Simulation summary

Task: estimate the optB88-vdW//rev-vdW-DF2 result for RuCl4* on Ru(0001) (remark: the same calculation in rev-vdW-DF2 missed its lab check on binding energies).
Answer: adsorption free energy in the harmonic approximation at 200 °C and 10 Pa -4.60 eV, adsorption free energy in the harmonic approximation at 300 °C and 10 Pa -4.32 eV and adsorption free energy in the harmonic approximation at 400 °C and 10 Pa -4.03 eV

Task: estimate the r2SCAN-D4/SMD//B3LYP-D4 result for the aqueous cleavage of the Si-Si bond of Si(OH)2F-SiH3 (a cluster model of silicon) by HF (3 further explicit waters, etchant at 1 mol/L, associative path) (remark: this method missed its lab check).
Answer: effective activation Gibbs energy at 25 °C (maximum rise above the lowest preceding minimum, reactants included) 76.5 kJ/mol and log10 k (Eyring, per bond, k in s⁻¹, 25 °C, 1 M etchant) -0.6

Task: estimate the DD-r2SCAN result for Si on Y's site in cubic Y2O3 (Ia-3) (in its lowest form at each charge) (remark: the supercell may bias an open shell's anisotropy; not checked against measurements).
Answer: minimum eigenvalue of the elastic dipole tensor P(q = +2), electron chemical potential at the VBM (positive for a defect that expands the host) -13.3 eV, intermediate principal value of the elastic dipole tensor (positive = expansive) for charge state +2, Fermi level at the VBM -9.2 eV and P$_{1}$ in the +2 charge state for E$_{F}$ = E$_{v}$ (elastic dipole principal values ordered P$_{1}$ ≥ P$_{2}$ ≥ P$_{3}$, positive for dilatation of the crystal) -6.7 eV

Task: estimate the r2SCAN+rVV10 result for an inhibitor layer of (dimethylamino)trimethylsilane (bound by SiMe3(NMe2) + H* → SiC3H9* + C2H7N) on β-Si3N4(0001) with 6.0 OH and 6.0 NH per nm² (1.50 nm² cell, 0.7 molecules per nm²) (remark: one edge is a state of the slab's back; the slab has a lower form).
Answer: slab E$_{HOMO}$ (vacuum level = 0) -6.17 eV and conduction-band edge of the slab with respect to the vacuum level -1.48 eV

Task: estimate the r²SCAN result for interstitial Ca diffusion in Ge (path: the lowest for long-range travel, charge +2).
Answer: diffusion energy barrier 1.42 eV

Task: estimate the RPBE at r2SCAN's lattice result for Zr$_\text{Si}$–N$_\text{O}$ in α-quartz SiO$_{2}$ (P3$_{2}$21) (C1 geometry, q = +2).
Answer: N-O bond distance at the defect site 1.341 Å

Task: estimate the HSE06 on r2SCAN geometries result for Nb-doped SnO$_{2}$ (P42/mnm, 6.25% of Sn sites substituted, 1.7×10²¹ cm⁻³) (neutral dopants arranged periodically, fixed undoped r2SCAN cell, without spin-orbit interaction) (remark: not checked against measurements).
Answer: mean energy of the minority-spin Nb d level in the conduction band (above the valence band edge) 6.03 eV, bottom of the minority-spin Nb d level in the conduction band (above the valence band edge) 5.68 eV, top of the minority-spin Nb d level in the conduction band (above the valence band edge) 6.31 eV, occupancy f of the Nb-d level in the CB (minority spin) 0.0 % and share on Nb of the minority-spin Nb d level in the conduction band 57 %

Task: estimate the r2SCAN with semicore states result for an In atom (bonded to 6 O at 2.09 to 2.26 Å) in amorphous phase of In-Ga-Zn-O with 3:2:1 cation stoichiometry (sample 1, generated by quenching, no defect introduced) (remark: such values missed their lab check, which had only other elements; a learned potential made the glass).
Answer: ¹¹⁵In NQCC (C_Q) -163 MHz

Task: estimate the r²SCAN result for H$_\text{i}$–V$_\text{Ca}$ in cubic CaF$_{2}$ (in the q = -1 charge state).
Answer: Bader effective charge of an individual F atom at a distance of 1.5 Å from the defect center -0.81 e, Bader effective charge of an individual F atom at a distance of 1.6 Å from the defect center -0.81 e, mean Bader charge per atom for 4 F atoms lying 2.7 Å from the defect center -0.83 e, Bader effective charge of an individual Ca atom at a distance of 3.2 Å from the defect center 1.68 e, mean Bader charge per atom for 2 F atoms lying 3.2 Å from the defect center -0.83 e and mean Bader charge per atom for 2 Ca atoms lying 3.5 Å from the defect center 1.69 e

Task: estimate the optB88-vdW//rev-vdW-DF2 result for MoO$_{2}$I$_{2}$* → MoO$_{2}$I* + I* on Mo(110) precovered with 8.9 C/nm² (1.12 nm² surface supercell) (remark: the same calculation in rev-vdW-DF2 missed its lab check on clean surfaces' barriers; the layer has a lower arrangement that the search missed; the surface itself rearranges; the layer rearranges into a higher form than its reference, and a lower one may exist; may include a further rebuilding of the surface; the top lies below the separated reactants or products).
Answer: transition-state energy relative to the gas-phase reactant -6.59 eV

Q: What does r2SCAN+rVV10 give for the reaction SiH2(g) → SiH2* (addition to dangling bonds; one Si atom bonds to the bare site) at a bare Si atom at a step's edge on stepped (000-1) surface of 4H-SiC (bilayer step height), all other surface sites capped by H (H adsorbed on a neighbouring Si atom, 2.62 nm² slab cell) (remark: a structure isn't fully relaxed)?
A: The change in the product's energy relative to the separated reactants on including ZPE is 0.12 eV.

Task: estimate the transition-state theory on optB88-vdW//r2SCAN+rVV10 result for the reaction Ru(tmm)(CO)3 → C7H5O3Ru* + H* (by C-H scission; Ru(tmm)(CO)3 = tricarbonyl(trimethylenemethane)ruthenium) on bare tungsten(110) (1.13 nm² supercell, gas pressure 10 Pa) (remark: r2SCAN+rVV10 missed its lab check on sticking probabilities; the adsorbed molecule has a nearly broken bond).
Answer: E$_{a}$(from adsorbed state, 250 °C) in the Arrhenius rate law 0.27 eV and log10 of the rate constant from the adsorbed state in s⁻¹ at 250 °C 10.9

Task: estimate the r2SCAN with a full core hole result for the O atom (of those within 4 Å) whose 1s level changes most at an O vacancy (charge +2) in a-In$_{2}$O$_{3}$ (remark: such values missed their lab check; a learned potential made the glass; some sites aren't minima in HSE06; some sites include a lasting rearrangement of the glass).
Answer: O K-edge NEXAFS centroid position (528 to 548 eV, broadened by 1 eV, energy axis calibrated on the experimental ZnO peak, mean of 16 absorbing sites) 538.15 eV, centroid energy E$_{c}$ of the O K-edge X-ray absorption spectrum (integration window 528–548 eV, 1 eV broadening, measured ZnO peak as energy calibrant, smallest value for 16 sites) 537.78 eV, highest of 16 site-resolved oxygen K-edge absorption centroids (taken from 528 to 548 eV, spectra broadened by 1 eV and calibrated to the experimental ZnO peak) 538.50 eV, 1-sigma spread of the intensity-weighted mean energy of the O K-edge absorption over 16 sites 0.19 eV, site-averaged O K-edge XANES centroid for O coordinated by 3 In (9 sites, range 528–548 eV, broadening 1 eV, aligned to the experimental ZnO peak) 538.23 eV and site-averaged O K-edge XANES centroid for O coordinated by 4 In (7 sites, range 528–548 eV, broadening 1 eV, aligned to the experimental ZnO peak) 538.05 eV

Q: What does RPBE//rev-vdW-DF2 give for CHC(C)OH adsorbed on Rh(211) (remark: the same calculation in rev-vdW-DF2 missed its lab check)?
A: The formation energy w.r.t. CH$_{4}$(g) + H$_{2}$O(g) + H$_{2}$(g) is 4.09 eV.

Q: What does ωB97M-V//ωB97X-D3(BJ) give for the gas-phase dissociative ionization e⁻ + SnCl4(OMe2) → SnCl3(OMe2) + Cl⁺ + 2 e⁻ (remark: not checked against measurements)?
A: The thermochemical onset at 0 K is 16.46 eV.

Task: estimate the PBEsol (partly with r2SCAN force constants) + T-matrix and Boltzmann transport result for a C$_\text{O}$ center in rutile GeO$_{2}$ (isotropic average, with 1e20 neutral defects per cm³) (remark: the same calculation in r2SCAN missed its lab check; the change in the bonds probably reaches beyond the atoms calculated).
Answer: phonon thermal conductivity k$_{ph}$ at 300 K for a Casimir length of 20 nm 12.6 W m-1 K-1, phonon thermal conductivity k$_{ph}$ at 300 K for a Casimir length of 100 nm 21.6 W m-1 K-1 and phonon thermal conductivity k$_{ph}$ at 300 K for a Casimir length of 1000 nm 31.7 W m-1 K-1

Q: What does RPBE on rescaled PBEsol geometries give for an unsupported (111) film with a thickness of 1.8 nm, made of Co (Fm-3m) (9 atomic layers thick, [1-21] transport direction, T = 300 K) (remark: not checked against measurements; a lower magnetic state may have been missed)?
A: The ballistic conductance per unit width for a Fermi level shift of -0.2 eV is 26.5 G₀/nm, the ballistic conductance per unit width for a Fermi level shift of -0.1 eV is 26.4 G₀/nm, the ballistic conductance per unit width for a Fermi level shift of +0.1 eV is 29.4 G₀/nm and the ballistic conductance per unit width for a Fermi level shift of +0.2 eV is 30.5 G₀/nm.

Q: What does HSE06 on r2SCAN geometries give for an O atom (bonded to 2 In and 1 Ga; 3.18 Å from the defect) at interstitial H (charge +1; as a hydroxyl; nearest metals In at 2.6 Å, In at 2.6 Å, In at 3.0 Å, Ga at 3.0 Å and Zn at 3.3 Å) in underdense amorphous InGaZnO$_{4}$ of density 4.75 g/cm³ (remark: such values missed their lab check; a learned potential made the glass; the sign means little, as η is near 1)?
A: The NQCC C_Q for ¹⁷O is -5.74 MHz.

Q: What does LC-ωPBE-D3(BJ)/SMD//B3LYP-D4 give for the reaction of HF with MoO$_{2}$(OH)–OMoO$_{2}$OH (model compound for MoO$_{3}$) that cleaves the Mo–O linkage in aqueous solution (explicit solvation by 3 further H2O, 1 mol dm⁻³ etchant, mechanism in which the metal first coordinates the new ligand) (remark: this method missed its lab check; the change with temperature is unreliable; the metal has fewer neighbors than in many solids, so may react far more easily than its film; the metal may hold too few waters; ωB97M-V's barriers on metals are below measured ones; forms with a further bridge, which can be much lower, were left out)?
A: The log10 k (Eyring, per bond, k in s⁻¹, 80 °C, 1 M etchant) is 3.6.

Task: estimate the PBE0-D3(BJ)/SMD//B3LYP-D4 with no outer waters result for the reaction of [Fe(C$_{3}$H$_{4}$N$_{2}$)(H$_{2}$O)$_{5}$]³⁺ with C$_{3}$H$_{4}$N$_{2}$ in water to yield [Fe(C$_{3}$H$_{4}$N$_{2}$)$_{2}$(H$_{2}$O)$_{4}$]³⁺ and H$_{2}$O (ligand, in any protonation state: pyrazole) (remark: the same calculation in ωB97M-V/SMD missed its lab check; the method's mean absolute error on like measurements is 8.8 log units).
Answer: log₁₀ K$_{bind}$ (25 °C) 3.8

Q: What does GGA-PBEsol give for random substitution of cobalt by silicon in CoSi (P2$_{1}$3) (6% of Co sites, equivalent to 3.1 per 100 total lattice sites)?
A: The root-mean-square displacement of atoms from their ideal lattice positions is 0.11 Å and the largest principal strain against the perfect crystal at equal volume (in any cell, uncertain by up to 2 points) is 0.5 %.

Q: What does rev-vdW-DF2 give for W in place of one Ti atom 2.2 Å below the TiN(100) surface (remark: this method missed its lab check on pure metals)?
A: The E$_{sub}$ (W replacing Ti, solid W and Ti as references) is 3.40 eV and the impurity segregation energy, E(this site) − E(same site type 4.2 Å deep) is -0.16 eV.

Q: What does r²SCAN give for the I$_{2}$ stacking fault on (0001) in ZnS (P6$_{3}$mc)?
A: The planar fault energy is -13.3 mJ/m² and the unrelaxed fault energy is -12.9 mJ/m².

Q: What does ωB97M-V/SMD//B3LYP-D4 give for acid hydrolysis of the Si–N bond in the silicon nitride cluster model Si(NH$_{2}$)$_{3}$-NHSiF$_{3}$ by H$_{3}$O⁺ in aqueous solution (3 additional explicit water molecules, 1 M etchant, associative mechanism) (remark: this method missed its lab check; the change with temperature is unreliable; probably overstates the barrier, as another protonated group would leave first; ωB97M-V's Si-N barriers are far below those from measured etch rates)?
A: The effective activation Gibbs energy at 80 °C (maximum rise above the lowest preceding minimum, reactants included) is 110.9 kJ/mol, the log10 k (Eyring, per bond, k in s⁻¹, 80 °C, 1 M etchant) is -3.5, the effective activation Gibbs energy at 160 °C (maximum rise above the lowest preceding minimum, reactants included) is 112.8 kJ/mol and the log10 k (Eyring, per bond, k in s⁻¹, 160 °C, 1 M etchant) is -0.6.

Q: What does detailed balance with unit sticking on rev-vdW-DF2 give for CH$_{3}$CH(CH$_{3}$)CH$_{3}$ adsorbed on the Hf/N-terminated HfN(100) surface (remark: this method missed its lab check on binding energies; the program warned about an electronic state)?
A: The common logarithm of the desorption rate coefficient k$_{des}$ in s⁻¹ at 200 °C is 11.6, the common logarithm of the desorption rate coefficient k$_{des}$ in s⁻¹ at 300 °C is 12.2 and the common logarithm of the desorption rate coefficient k$_{des}$ in s⁻¹ at 400 °C is 12.6.

Q: What does DD-r2SCAN give for a Fe$_\text{Hf}$ center in m-HfO$_{2}$ (most favourable atomic arrangement for each defect charge) (remark: the supercell may bias an open shell's anisotropy; not checked against measurements)?
A: The strain derivative of the defect formation energy, dE_f/dε, for biaxial tension in the (001) plane, q = -1, E$_{F}$ at the VBM is 50 meV/% and the ∂E$_{form}$/∂ε for [100] uniaxial loading with free lateral relaxation, tensile strain positive, charge -1, Fermi energy at the VBM is -30 meV/%.

Task: estimate the r2SCAN+rVV10//rev-vdW-DF2 result for the reaction SiHI$_{3}$(a) → SiHI$_{2}$(a) + I(a) on RhSi(011) in the MnP structure with Si termination (axes b < a < c) (remark: the same calculation in rev-vdW-DF2 missed its lab check; no saddle was found on the path; the top lies below the separated reactants or products).
Answer: energy of the highest point on the proposed path relative to the adsorbed reactant -0.04 eV and top of the proposed energy profile, with the gas-phase reactant as the zero of energy -0.97 eV

Q: What does ωB97M(2)//PBE0-D3(BJ) give for the gas-phase reaction WF4 + NH3 → WF3(NH2) + HF (remark: not checked against measurements)?
A: The reaction enthalpy at 298 K is 39.2 kJ/mol.

Q: What does TASK give for Heusler Pd2ZrAl (Fm-3m) (remark: not checked against measurements; the lattice has imaginary phonons at 295 K in one or more functionals)?
A: The S$_{F}$, summed over both spins is 28.1 Å⁻², the v$_{F}$ (Fermi-surface average) is 5.42 ×10⁵ m/s and the g(E$_{F}$), electronic density of states per atom at the Fermi level is 0.583 states/(eV atom).

Task: estimate the r2SCAN+rVV10 result for Ta_3 cluster adsorbed on Cu(100) (most stable structure located, not reacted with the substrate) (remark: this method missed its lab check).
Answer: energy gain per atom on clustering of isolated adatoms (positive if clustering is favourable) 1.53 eV, E$_{detach}$ (one atom to an isolated adatom) 2.44 eV, formation energy per metal atom (reference: bulk metal) 2.17 eV and cohesive energy per atom of the adsorbed cluster, including its bonding to the surface, vs. free atoms (positive = bound) 6.13 eV

Task: estimate the scalar-relativistic ωB97M-V result for an isolated Pd⁰–Pt⁰ atom pair (zero of energy at infinitely separated atoms, lowest electronic state obtained) (remark: not checked against measurements).
Answer: energy relative to the separated atoms at R = 0.9 Å 432.4 eV and energy relative to the separated atoms at R = 1 Å 264.6 eV

Q: What does r2SCAN+rVV10 give for the etch step (*Si)SiBr3 + HF(g) + H2O(g) → *SiH + H2O(g) + SiBr3F(g) (HF breaking the last Si-Si back bond, with H2O as the proton's relay) on Si(111) capped by a monolayer of H, one on each topmost Si (surface unit cell of 1.15 nm²) (remark: this method missed its lab check on barriers; a higher saddle may lie on the way; the saddle covers only a later part of the step)?
A: The activation barrier relative to the adsorbed state is 1.85 eV and the apparent activation barrier relative to the separated reactants is 1.08 eV.